CCSD(T) with measured sublimation enthalpies and rev-vdW-DF2's formation energy of the solid run on net deposition reaction of TiSi2(s) from Ti(N(CH3)2)4(g) and 6 SiH2I2(g), releasing 4 SiHI3(g), 4 CH3NCH2(g) and 6 H2(g) finished: reaction enthalpy at 298 K = 3.70 eV
DD-RSH-CAM run on Ga3AlP4 (P-43m), Ca on Al's site, an ordered alloy (remark: not converged with the cell's size; this method missed its lab check on levels) finished: zero phonon line (electron capture at charge 0) = 1.98 eV, relaxation energy (electron capture at charge 0) = 0.24 eV, mean phonon energy (electron capture at charge 0) = 27 meV, lower bound on the Huang Rhys factor (electron capture at charge 0) = 9.1, classical barrier to nonradiative capture (electron capture at charge 0) = 3.17 eV, emission peak if radiative (electron capture at charge 0) = 1.74 eV
r2SCAN run on low quartz (SiO2), pair made of B on the Si site and Sn on the Si site, most stable geometry for each charge state (remark: not checked against measurements) finished: relaxation volume (charge -1, Fermi level at the valence band top) = 0.0 Å³, relaxation volume (charge -1, Fermi level at the conduction band bottom) = -14.9 Å³, slope of the formation energy with tensile biaxial strain in the (001) plane (charge -1, Fermi level at the valence band top) = -15 meV/%, slope of the formation energy with tensile strain under uniaxial stress along [100] (charge -1, Fermi level at the valence band top, minimum over orientations) = -32 meV/%, slope of the formation energy with tensile strain under uniaxial stress along [100] (charge -1, Fermi level at the valence band top, maximum over orientations) = 37 meV/%
ωB97M-V/SMD//B3LYP-D4 run on first intermediate (INT1) in the aqueous reaction of HF with SiF3-N(SiH3)2 (silicon nitride cluster model, Si-N scission), 4 further explicit waters, etchant at 1 mol/L, associative path; at this point: adduct finished: Si-N Wiberg bond order (bond to the leaving group) = 0.76, intrinsic atomic orbital charge on the central Si = 1.99 e, intrinsic atomic orbital charge on the leaving N = -1.33 e
ωB97M-V/C-PCM//B3LYP-D4 run on the aqueous reaction HCl + Ti(OH)3(NHTiF3) → TiF3Cl + Ti(OH)3(NH2), undissociated molecules at 1 mol/L in pure water, no explicit solvent (remark: checked against only a few measurements) finished: Gibbs energy of reaction at 25 °C = -72.1 kJ/mol
r2SCAN run on Au (Fm-3m), vacancy-mediated migration of Cu, occupying the Au lattice site, associated with a missing Au atom finished: Bader charge of Cu (in the lowest state) = 0.44 e, magnetic moment of Cu (in the lowest state) = 0 μB, relaxation volume (in the lowest state) = -11.9 Å³, shortest Cu-Au distance (in the lowest state) = 2.84 Å
r2SCAN run on bare rutile GeO2(110), recoil ejection of Ge from the surface, kick along the outward normal to the Ge atom, which has 6 Ge-O bonds to the surface and lies 1.09 Å below the highest atom, 1.07 nm² cell at 0 K finished: mean length of its Ge-O bonds to the surface (before the kick) = 1.92 Å, Bader charge of the kicked Ge (before the kick) = 2.37 e, mean Bader charge of the O bonded to it (before the kick) = -1.18 e
r2SCAN run on Nb self-diffusion along the Σ3 (111)[1-10] symmetric tilt grain boundary in bcc Nb (remark: this method missed its lab check; the interface's composition is only metastable; a lower structure of the clean boundary exists) finished: migration barrier of the Nb vacancy (along [1-10]) = 0.25 eV, migration barrier of the Nb vacancy (along [11-2]) = 0.25 eV, migration barrier of the Nb self-interstitial (along [1-10]) = 1.12 eV, migration barrier of the Nb self-interstitial (along [11-2]) = 1.14 eV
HSE06 on r²SCAN geometries run on a-In-Ga-O (cation ratio In:Ga = 1:5), O atom (bonded to 3 Ga at 1.82 to 1.99 Å), defect-free quenched configuration #8 (remark: such values missed their lab check; a learned potential made the glass) finished: quadrupole coupling C_Q of ¹⁷O = 5.18 MHz
RPBE//r²SCAN+rVV10 run on otherwise clean InSb(110), reaction AsH2C(CH3)3(g) + CH3* → AsHC(CH3)3* + CH4(g) (exchange with a surface group; the molecule's H atom bonds to the surface group's C atom, and the rest of the molecule stays on the surface) at a surface In atom, a neighbouring Sb bears H, 1.80 nm² cell (remark: not checked against measurements) finished: activation barrier (from the adsorbed state) = 1.18 eV, transition-state energy (relative to the separated reactants) = 1.15 eV, reverse barrier (from the adsorbed products) = 1.61 eV
PW6B95-D3(BJ)//ωB97X-D3(BJ) (ωB97X-V for some structures) run on the reactant complex of the gas-phase oxidative addition Ru(cymene) + CH3OH → RuH(cymene)(CH3O), triplet; cymene: p-cymene (remark: not checked against measurements) finished: enthalpy at 298 K relative to the separated reactants = -55.5 kJ/mol
LAK on r²SCAN geometries run on Zn2SnO4 (P4122) doped to 3.1×10²¹ cm⁻³ with Mo on the Sn sublattice (25% of sites), periodic dopants in charge state q = 0, undoped lattice parameters from r2SCAN, w/o SOC (remark: not checked against measurements) finished: shift on doping of the lowest level into which the conduction band edge splits (majority spin) = 0.241 eV, spectral weight of the lowest level into which the conduction band edge splits (majority spin) = 63 %, shift on doping of the second-lowest level into which the conduction band edge splits (majority spin) = 0.382 eV, spectral weight of the second-lowest level into which the conduction band edge splits (majority spin) = 28 %
PBE0-D3(BJ)/SMD//B3LYP-D4 run on aqueous cleavage of the Sn-O bond of Sn(OH)3-OIn(OH)2(H2O) (a cluster model of an oxide of In, Ga, Zn or Sn, such as IGZO or ITO) by H2O2 (keeping its O-O bond), 3 added explicit waters, c(etchant) = 1 mol/L, via initial addition of the new group to the metal (remark: this method missed its lab check; the change with temperature is unreliable; the metal has fewer neighbors than in many solids, so may react far more easily than its film; the metal may hold too few waters; ωB97M-V's barriers on metals are below measured ones; forms with a further bridge, which can be much lower, were left out) finished: log10 of the Eyring rate per bond in s⁻¹ (80 °C, 1 mol/L of etchant) = 6.7
r2SCAN run on amorphous In-Ga oxide (In:Ga = 1:2), In atom (bonded to 4 O; to 5 O without the defect; 2.73 Å from the defect) at an O vacancy holding two H (charge +2; as one H on metal and a hydroxyl; the missing O was bonded to 2 In and 1 Ga; nearest metals Ga at 1.9 Å, In at 2.7 Å, Ga at 3.0 Å, Ga at 3.2 Å and In at 3.4 Å) (remark: such values missed their lab check, which had only other elements; a learned potential made the glass) finished: quadrupole coupling C_Q of ¹¹⁵In = 285 MHz, field-gradient asymmetry η = 0.88
r2SCAN run on diffusion of Co along the Cu(111)–α-quartz SiO2(0001) coincidence boundary, SiO2 being O-terminated, 4:1 coincidence cell, rotation angle 0°, SiO2 strained by 2.8% and 2.8% (remark: this method missed its lab check; an idealized interface; may depend on the cell's width) finished: migration barrier of the Co interstitial or interstitialcy (along [-101]) = 0.58 eV
RPBE//rev-vdW-DF2 run on *N2H4 → *NH2NH + *H on PF3*-precovered Rh(111), 3.0 PF3* nm⁻², cell cross-section 1.01 nm^2 finished: activation barrier from the adsorbed reactant = 1.03 eV, reverse activation barrier from the separately adsorbed products = 1.15 eV, energy of the transition state less that on the clean surface, both relative to the gas = 0.00 eV
PBEsol run on SnS-structured monolayer GeS, at +4% strain along the zigzag axis with the other axis held, in a form that is relaxed from a start with the two planes slid opposite ways, and the metals close together between the chalcogens, on the polar form's lattice (remark: not checked against measurements) finished: energy relative to the polar form = 145.20 meV per 4-atom cell
RPBE//rev-vdW-DF2 run on reaction TaCpN* → Ta(Cp)* + N* on N-terminated ε-TaN(10-11) (remark: this method puts whole depositions too far uphill) finished: reaction energy (each species adsorbed separately) = 0.54 eV
RPBE//rev-vdW-DF2 run on MoCl3* → MoCl2* + Cl* on Si-terminated Mo3Si(110) with 17.7 Si/nm² preadsorbed, cell cross-section 1.35 nm^2 (remark: the surface itself rearranges; an adsorbed state may be short-lived; the search may have missed a lower arrangement of the layer) finished: activation barrier from the adsorbed reactant = 0.05 eV, reverse activation barrier from the separately adsorbed products = 0.76 eV
r2SCAN run on rutile SnO2, pair made of Ga on the Sn site and N on the O site, charge +4, C1 symmetry, further mode above the host's phonon bands: the 2nd highest of 2, largest on an O with 1 Ga and 2 Sn as neighbours finished: harmonic wavenumber = 797 cm-1
B3LYP-D4/C-PCM run on GeF3-NHGe(OH)3 dissolved in water, dash indicates the target bond, before onset of attack finished: Ge-N distance (bond to the leaving group) = 1.775 Å
LAK on r²SCAN geometries run on amorphous In-Ga-Zn oxide (In:Ga:Zn = 2:1:2), H atom (of a hydroxyl; nearest O at 1.008 and 1.64 Å; its O has In at 2.10 Å (which has 5 O), In at 2.20 Å (6 O)) at interstitial H (charge +1; as a hydroxyl; nearest metals Zn at 2.5 Å, In at 2.6 Å, In at 2.7 Å, Zn at 2.9 Å and In at 3.1 Å) (remark: such values missed their lab check, which had only other elements; a learned potential made the glass) finished: quadrupole coupling C_Q of ²H = 0.173 MHz, field-gradient asymmetry η = 0.11
optB88-vdW//rev-vdW-DF2 run on the reaction Co(acac)2* → Co(acac)* + acac* on Al/Co-terminated CoAl(110), acac: acetylacetonate (remark: the same calculation in rev-vdW-DF2 missed its lab check) finished: energy of the transition state relative to the gas-phase reactant = -1.74 eV
RPBE-D3//r²SCAN+rVV10 run on hexafluoroacetylacetone (enol) adsorbed on bare bixbyite In2O3(111), coverage 0.56 per nm², intact (remark: not checked against measurements) finished: adsorption energy (negative if bound) = -1.23 eV
ωB97X-D3(BJ) run on gaseous VCl3(NiPr2), name: trichloro(diisopropylamido)vanadium finished: highest Hirshfeld spin population on one Cl atom = 0.03, Hirshfeld spin population on the diisopropylamido ligand = -0.14
r²SCAN on HSE06 geometries run on baddeleyite-type HfO2, Bi on the Hf site, charge 0, spin 1/2, about C1 symmetry, nucleus: Hf with 7 O at 2.03 to 2.24 Å, 3.93 Å from the atom with the most spin (remark: this charge is never the stable one; the isotropic part lacks core polarization) finished: isotropic ¹⁷⁷Hf hyperfine coupling a = 4.38 MHz, axial ¹⁷⁷Hf hyperfine coupling b (A∥ = a + 2b) = 1.04 MHz
r²SCAN+rVV10 run on one N atom on free-standing graphene with a divacancy whose 4 rim atoms each carry one H, TS geometry for crossing the membrane finished: deformation energy of the sheet = 1.61 eV, net spin moment = 1 μB
HSE06 run on a-In–Ga–Zn–O with cation ratio In:Ga:Zn = 10:1:1, O vacancy holding one H (charge 0; as H on metal; the missing O was bonded to 2 In and 1 Ga; nearest metals Ga at 2.1 Å, In at 2.4 Å, In at 2.8 Å, In at 3.2 Å and In at 3.5 Å) (remark: not checked against measurements; a learned potential made the glass; it may ionize in a larger cell) finished: energy relative to the mean of the two neighbouring charge states (positive if this form is never stable) = 1.63 eV
rev-vdW-DF2//r²SCAN+rVV10 run on bare Re(0001), reaction H2 → H* + H* (dissociative adsorption), 1.05 nm² cell (remark: r2SCAN+rVV10 missed its lab check on barriers) finished: activation barrier (from the adsorbed state) = 0.08 eV, transition-state energy (relative to the separated reactants) = -0.33 eV, reverse barrier = 1.08 eV
r²SCAN ΔSCF run on a-In-Ga-O (cation ratio In:Ga = 2:1), In atom (with a share of the trapped electrons; neighbours O at 2.07, 2.16, 2.33 and 2.63 Å; nearest metal In at 2.94 Å; 2.13 Å from the defect) at interstitial H (charge -1; as a hydroxyl; nearest metals In at 2.1 Å, In at 2.4 Å, In at 2.4 Å, In at 2.7 Å and In at 2.8 Å) (remark: not checked against measurements; a learned potential made the glass; the structure isn't a minimum in HSE06; it may ionize in a larger cell; metals trap two of the electrons, and in HSE06 such forms are almost never as stable as charge +1; without the cell's charged background, about 0.2 eV higher per unit of positive charge) finished: core-level In 3d binding-energy shift (relative to its element's mean in the defect-free film) = -0.58 eV
r2SCAN run on Si (Fd-3m), cleavage fracture along a (111) sheet of Ni_i defects, nickel sheet concentration 1.95/nm², equivalent to 1 in every 4 primitive planar cells, neutral supercell, to be split at an interlayer distance of 2.36 Å, Ni in the still intact crystal finished: Bader charge of Ni = -0.24 e, shortest Ni-Si distance = 2.294 Å, expansion normal to the sheet = 0.02 Å
r²SCAN+rVV10 on rev-vdW-DF2 geometries run on bare (110) surface of RuO2, ordered monolayer of the thiol C18H38S (R-SH → RS* + H*, R = octadecyl, H* on a surface anion), packing density 3.4 molecules/nm², 2 per supercell (remark: not checked against measurements; r2SCAN+rVV10's magnetism here may be an artefact; without spin, though the layer may be magnetic) finished: reaction energy per molecule (from the uncoated surface and the gas, negative if favourable) = -3.67 eV